Simulation summary

## orthorhombic O4SiSm2Te in Pbcm, temperature: 300
r2SCAN meta-GGA results
lattice thermal conductivity along the most conductive direction at room temperature (BTE, r2SCAN): 3.37 W/(m K)
direction-averaged phonon thermal conductivity of the isotopically pure crystal at room temperature from the Boltzmann transport equation with r2SCAN: 2.74 W/(m K)
proportion of heat-carrying phonon scattering due to four-phonon interactions in an r2SCAN BTE calculation at room temperature: 8 %
phonon mean free path at 50% cumulative lattice thermal conductivity at room temperature (BTE, r2SCAN): 13.9 nm